First-principles data

crystal & case & method & remark & result \\
\hline
bare β-Si3N4(0001) & O atom (in C5MoO5; bonded to C, and to Si of the surface; O-C 1.27 Å, O-surface Si 1.84 Å) of reacted Mo(CO)6 (split into C5MoO5 (on N and Si) and CO (on N and Si)), coverage 0.67 per nm² & r²SCAN ΔSCF on r²SCAN+rVV10 geometries & not checked against measurements; the surface is metastable, as it has a lower form; other products may be lower & shift in O 1s binding energy from O bonded to C in gaseous hexacarbonylmolybdenum -1.44 eV; initial-state part of the O 1s shift (relative to O bonded to C in gaseous hexacarbonylmolybdenum) -0.21 eV; final-state (screening) part of the O 1s shift (relative to O bonded to C in gaseous hexacarbonylmolybdenum) -1.23 eV \\
clean Ni(111) & O atom (in ClMoO2; bonded to Mo, and to 2 Ni of the surface) of reacted MoO2Cl2 (split into ClMoO2 (on Ni) and Cl (on Ni)), coverage 1.20 per nm² & r²SCAN ΔSCF on r²SCAN+rVV10 geometries & not checked against measurements; other products may be lower & O 1s binding energy shift relative to O bonded to Mo in gas-phase MoO$_2$Cl$_2$ (work function of the adsorbate-free surface added) -3.20 eV; O 1s BE shift, initial-state part (adsorbate-free surface WF added, reference: O bonded to Mo in gas-phase MoO$_2$Cl$_2$) -0.15 eV; O 1s BE shift due to final-state effects, referenced to O bound to Mo in MoO$_2$Cl$_2$ vapor (WF of the adsorbate-free surface added to the BE) -3.05 eV \\
gallium zinc oxide (amorphous, 5 Ga per 1 Zn) & O atom (neighbours Ga at 1.82 Å (which has 4 O), Ga at 1.84 Å (5 O), Ga at 2.31 Å (5 O); 3.41 Å from the defect) at an O vacancy holding one H (charge +1; as H on metal; the missing O was bonded to 3 Ga; nearest metals Ga at 1.6 Å, Ga at 1.9 Å, Ga at 2.3 Å, Ga at 3.2 Å and Ga at 3.6 Å) & HSE06 ΔSCF on r²SCAN geometries & not checked against measurements; a learned potential made the glass; includes a lasting rearrangement of the glass; without the cell's charged background, about 0.2 eV higher per unit of positive charge & XPS chemical shift ΔE$_b$ of the O 1s level relative to its mean in the defect-free film -0.69 eV \\
HfO$_2$/SiO$_2$ bilayer on (001)-oriented Si$_{0.5}$Ge$_{0.5}$ epitaxially strained to the Si lattice & O atom (bonded to 1 Si at 1.56 Å and 1 Hf at 2.01 Å with an angle of 126°; 0.1 Å into the amorphous HfO2 from the SiO2/HfO2 interface nearest the channel's upper face) in a stack & r²SCAN ΔSCF on HSE06 geometries & atoms' shifts narrowly missed their lab check; one small model of the interface; the alloy is an ordered stand-in; includes this model's interface dipole & O 1s core-level shift relative to the mean binding energy inside the amorphous SiO$_2$ on the channel's top face -1.65 eV \\
a-Al$_2$O$_3$ on a-In$_3$GaZn$_2$O$_8$ & O atom (bonded to 2 Al at 1.79 to 1.80 Å and 1 Ga at 1.90 Å; 1.3 Å into the amorphous Al2O3 from the interface) in a stack & HSE06 ΔSCF & atoms' shifts narrowly missed their lab check; one small model of the interface & O 1s core-level shift with respect to the mean binding energy in the a-Al$_2$O$_3$ interior 0.41 eV \\
a-Al$_2$O$_3$ on a-SiO$_2$ & O atom (bonded to 3 Al at 1.77 to 1.86 Å; 2.4 Å from the defect's centre; 2.9 Å into the amorphous Al2O3 from the interface) at an O vacancy (charge -2; 5.2 Å into the amorphous Al2O3 from the interface) in a stack & PBEsol ΔSCF on HSE06 geometries & atoms' shifts narrowly missed their lab check; one small model of the interface & O 1s XPS peak shift toward higher binding energy from the average position inside the amorphous Al$_2$O$_3$ before the defect is introduced -0.25 eV; initial-state contribution to the O 1s core-level shift relative to the mean line position inside defect-free amorphous Al$_2$O$_3$ -0.16 eV; O 1s final-state shift, referenced to the mean peak position in the interior of the pristine amorphous Al$_2$O$_3$ -0.09 eV \\
a-HfO$_2$ on a-Al$_2$O$_3$ & O atom (bonded to 1 Al at 1.80 Å and 2 Hf at 2.08 to 2.24 Å; 2.4 Å from the defect's centre; 0.8 Å into the amorphous HfO2 from the interface) at interstitial H (charge -1; 0.2 Å into the amorphous HfO2 from the interface) in a stack & r²SCAN ΔSCF on HSE06 geometries & atoms' shifts narrowly missed their lab check; one small model of the interface; includes a wider rearrangement of the stack & defect-induced shift in the O 1s binding energy of the same atom -0.19 eV \\
Si(111), with one OH on each top Si atom & O atom (in Cl2MoO2; bonded to Mo; accepting an H bond from O) of reacted MoO2Cl2 (split into Cl2MoO (on O) and O (on Si)), coverage 0.87 per nm² & PBEsol ΔSCF on r²SCAN+rVV10 geometries & not checked against measurements; an idealized termination; other products may be lower; less sure, as electrons probably drifted into a level that the hole pulls down & O 1s BE shift (reference: O attached to Mo in MoO$_2$Cl$_2$ vapor) -3.07 eV \\
a-In–Ga–Zn–O with cation ratio In:Ga:Zn = 3:2:1 & O atom (neighbours Ga at 1.83 Å (which has 5 O), In at 2.07 Å (5 O), In at 2.13 Å (6 O)), defect-free, quenched sample 7 & r²SCAN ΔSCF & not checked against measurements; a learned potential made the glass & XPS chemical shift ΔE$_b$ of the O 1s level relative to its mean in the defect-free film 0.15 eV \\
amorphous InGaZnO$_4$ cooled from the melt at 3 K/ps & O atom (of a hydroxyl; neighbours Zn at 2.10 Å (which has 4 O), In at 2.17 Å (5 O), In at 2.65 Å (6 O); H at 0.974 Å; 0.97 Å from the defect) at interstitial H (charge +1; as a hydroxyl; nearest metals Ga at 2.4 Å, Zn at 2.5 Å, In at 2.6 Å, In at 3.1 Å and Zn at 3.1 Å) & r²SCAN ΔSCF & a learned potential made the glass; without the cell's charged background, about 0.2 eV higher per unit of positive charge & XPS chemical shift ΔE$_b$ of the O 1s level relative to its mean in the defect-free film 1.53 eV \\
SiO$_2$ on (001) silicon & O atom (bonded to 2 Si at 1.64 Å with an angle of 154°; 3.8 Å from the defect's centre; 0.3 Å into the Si from the interface) at a Si dangling bond (backed by three Si, a model of the Pb1 centre) with added S (charge -1; at the interface) in a stack & PBEsol ΔSCF on HSE06 geometries & atoms' shifts narrowly missed their lab check; one small model of the interface; includes this model's interface dipole & O 1s XPS peak shift toward higher binding energy from the average position inside the amorphous SiO$_2$ before the defect is introduced -1.74 eV; initial-state contribution to the O 1s core-level shift relative to the mean line position inside defect-free amorphous SiO$_2$ -0.32 eV; O 1s final-state shift, referenced to the mean peak position in the interior of the pristine amorphous SiO$_2$ -1.42 eV \\
clean W(110) & O atom (in C5H7CuO2; bonded to C and Cu, and to W of the surface) of the adsorbed product of the step Cu(acac)2 → Cu(acac)* + acac*, coverage 0.88 per nm² & RPBE ΔSCF on r²SCAN+rVV10 geometries & not checked against measurements; the product may have lower forms & work-function-corrected O 1s binding energy shift vs. O with 2 bonded H neighbours in H$_2$O vapour (Φ of the adsorbate-free surface added) -4.38 eV \\
Ga$_2$O$_3$ in the amorphous state & O atom (of a hydroxyl; neighbours Ga at 1.87 Å (which has 4 O), Ga at 1.96 Å (5 O); H at 0.986 Å; 0.99 Å from the defect) at interstitial H (charge -1; as a hydroxyl; nearest metals Ga at 2.5 Å, Ga at 2.5 Å, Ga at 2.7 Å, Ga at 2.9 Å and Ga at 3.1 Å) & LAK ΔSCF on r²SCAN geometries & a learned potential made the glass; metals trap two of the electrons; without the cell's charged background, about 0.2 eV higher per unit of positive charge & XPS chemical shift ΔE$_b$ of the O 1s level relative to its mean in the defect-free film 1.60 eV \\
amorphous Al2O3 on amorphous InGaZnO4 & O atom (bonded to 3 Al at 1.75 to 1.89 Å; 2.7 Å from the defect's centre; 2.6 Å into the amorphous Al2O3 from the interface) at an O vacancy with 2 N in place of 2 O beside it (charge +2; 0.6 Å into the amorphous Al2O3 from the interface) in a stack & r²SCAN ΔSCF on HSE06 geometries & atoms' shifts narrowly missed their lab check; one small model of the interface; includes a wider rearrangement of the stack; an unsure alignment; atoms move off their sites & O 1s XPS peak shift toward higher binding energy from the average position inside the amorphous Al$_2$O$_3$ before the defect is introduced 0.86 eV \\
a-ZrO$_2$ on a-Al$_2$O$_3$ & O atom (bonded to 3 Zr at 2.12 to 2.25 Å; 2.8 Å from the defect's centre; 4.2 Å into the amorphous ZrO2 from the interface) at an O vacancy (charge 0; 5.5 Å into the amorphous ZrO2 from the interface) in a stack & PBEsol ΔSCF on HSE06 geometries & atoms' shifts narrowly missed their lab check; one small model of the interface & defect-induced shift in the O 1s binding energy of the same atom -0.28 eV; O 1s chemical shift due to initial-state effects, relative to the same atom in the defect-free system -0.28 eV; core-hole screening contribution to the O 1s shift with respect to the same atom in the absence of the defect 0.00 eV \\
orthorhombic Hf0.5Zr0.5O2(100) on amorphous SiO2 & O atom (bonded to 1 Si at 1.58 Å and 1 Hf at 2.06 Å with an angle of 99°; 6.6 Å from the defect's centre; 0.6 Å into the amorphous SiO2 from the interface) at an O vacancy with added H (charge +1; 0.4 Å into the orthorhombic Hf0.5Zr0.5O2 from the interface) in a stack & r²SCAN ΔSCF on HSE06 geometries & atoms' shifts narrowly missed their lab check; one small model of the interface; the alloy is an ordered stand-in; includes a wider rearrangement of the stack & defect-induced shift in the O 1s binding energy of the same atom 0.11 eV \\
amorphous In-Ga-Zn oxide (In:Ga:Zn = 2:1:1) & O atom (of those within 4 Å) whose 1s level changes most at an O vacancy holding two H (charge 0) & LAK ΔSCF on r²SCAN geometries & not checked against measurements; a learned potential made the glass; some sites include a lasting rearrangement of the glass & mean O 1s binding energy of 8 sites minus that of all O atoms in the defect-free film 0.01 eV; O 1s binding energy minus its mean over O atoms in the defect-free film, lowest of 8 sites -0.54 eV; O 1s core-level binding energy shift relative to the O average in the defect-free film (maximum over 8 sites) 0.63 eV; 1σ of the O 1s CLS (N = 8 sites) 0.37 eV \\
pristine monoclinic HfO$_2$(001) & O atom (in C3H7O; bonded to C, and to Hf of the surface; accepting an H bond from O) of reacted iPrOH (split into C3H7O (on Hf) and H (on O)), coverage 0.95 per nm² & HSE06 ΔSCF on r²SCAN+rVV10 geometries & not checked against measurements; the surface is metastable, as it has a lower form; other products may be lower & O 1s CLS relative to the O bonded to H and C in gas-phase isopropanol (iPrOH) -1.89 eV \\
gallium zinc oxide (amorphous, 1 Ga per 5 Zn) & O atom (neighbours Ga at 1.86 Å (which has 5 O), Ga at 1.90 Å (4 O), Zn at 2.04 Å (4 O), Zn at 2.17 Å (4 O)), defect-free, quenched sample 6 & r²SCAN ΔSCF & not checked against measurements; a learned potential made the glass & XPS chemical shift ΔE$_b$ of the O 1s level relative to its mean in the defect-free film 0.91 eV \\
monoclinic HfO$_2$(001) slab supported on non-crystalline SiO$_2$ & O atom (bonded to 4 Hf at 2.09 to 2.26 Å; 2.1 Å from the defect's centre; 5.2 Å into the monoclinic HfO2 from the interface) at interstitial H (charge -1; 4.5 Å into the monoclinic HfO2 from the interface) in a stack & PBEsol ΔSCF on HSE06 geometries & atoms' shifts narrowly missed their lab check; one small model of the interface & O 1s core-electron binding energy (CEBE) minus its mean inside the monoclinic HfO$_2$ without the defect -0.24 eV; initial-state O 1s binding-energy shift with respect to the mean peak position inside the monoclinic HfO$_2$ without the defect -0.22 eV; O 1s ΔBE, final-state part (ref. mean line inside defect-free m-HfO$_2$) -0.02 eV \\
hexagonal La$_2$O$_3$ & vanadium substitutional on lanthanum, charge +2, atom: O with 5 La at 2.40 to 2.85 Å, 3.6 Å from the defect & HSE06 ΔSCF on r²SCAN geometries & such values missed their lab check & O 1s core-level shift relative to the same site in the perfect crystal -0.12 eV; O 1s core-level binding energy shift relative to the average over O sites in the perfect crystal -0.38 eV \\
amorphous Al2O3 on β-Ga2O3(-201) & O atom (bonded to 3 Ga at 1.83 to 1.93 Å; 5.0 Å from the defect's centre; 5.7 Å into the β-Ga2O3 from the interface) at an O vacancy with added 2 H (charge +2; 2.4 Å into the β-Ga2O3 from the interface) in a stack & PBEsol ΔSCF on HSE06 geometries & atoms' shifts narrowly missed their lab check; one small model of the interface; the glass has partly ordered & O 1s core-level shift (CLS) relative to the mean line inside the defect-free β-Ga$_2$O$_3$ 0.66 eV; initial-state part of the O 1s shift (relative to the mean line inside the β-Ga2O3 without the defect) 0.41 eV; final-state (screening) part of the O 1s shift (relative to the mean line inside the β-Ga2O3 without the defect) 0.25 eV \\
hydroxyl-covered (0001) face of alpha-Al$_2$O$_3$ bearing 15.3 bridged OH groups per square nanometre & O atom (in AlHO; bonded to H and Al) of the adsorbed product of the step (O)2AlCl* + H2O → (O)2Al(OH)* + HCl (earlier: AlCl3 monomer binds at O-H and loses Cl as HCl, then the grafted group loses Cl as HCl to another O-H), coverage 0.73 per nm² & PBEsol ΔSCF on r²SCAN+rVV10 geometries & not checked against measurements; the product may have lower forms & O 1s binding energy shift relative to O bonded to 2 H in gas-phase H$_2$O -4.40 eV \\
clean Cu(100) & O atom (bonded to H and C, and to Cu of the surface; donating an H bond to O) of intact adsorbed hexafluoroacetylacetone (enol), coverage 0.99 per nm² & r²SCAN ΔSCF on r²SCAN+rVV10 geometries & not checked against measurements & core-level O 1s binding-energy shift (relative to O bonded to H and C in gaseous Hhfac, after adding the adsorbate-free surface's work function) -3.39 eV; initial-state part of the O 1s shift (relative to O bonded to H and C in gaseous Hhfac, after adding the adsorbate-free surface's work function) -0.75 eV; final-state (screening) part of the O 1s shift (relative to O bonded to H and C in gaseous Hhfac, after adding the adsorbate-free surface's work function) -2.64 eV \\